Within DFT-r2SCAN, SrZnGa (010) (Imm2) (11.3 Å thick) is found to have a surface energy γ of 0.88 J/m2.

Within DFT-HSE06, Sc$_2$MnGe$_2$ (100) (P4/mbm) (6.5 Å thick) (remark: not the ground state; doubtful: it includes the strain energy of another functional's geometry) is found to have a surface energy γ of 1.57 J/m2.

ordered ScTe$_{0.5}$Se$_{0.5}$ (11$\bar{2}$0) (P$\bar{6}$m2) (5.8 Å thick) was studied in DFT-r2SCAN, where its surface energy γ equals 0.84 J/m2.

Within DFT-r2SCAN, In$_8$Se (110) (I4/mmm) (16.0 Å thick) is found to have a surface energy γ of 0.26 J/m2.